Simulation summary

- AlLa<sub>3</sub> (Pm-3m): SevenNet-l3i5 (machine-learned potential) volume 31 Å³/atom
- Au2CuSn3 (C2/m): r2SCAN meta-GGA volume 21 Å³/atom